First-principles data

[HISS] fluorine incorporated in place of oxygen in the amorphous InGaZnO4 network, at an O site originally bonded to Ga at 1.89 Å, Zn at 2.02 Å, In at 2.18 Å (remark: a learned potential made the glass; not checked against measurements; one site in one model): Fermi level, counted upwards from the conduction band minimum, at which the ion takes two electrons and parts into a neutral O vacancy and a distant ion (charge +1) = 0.53 eV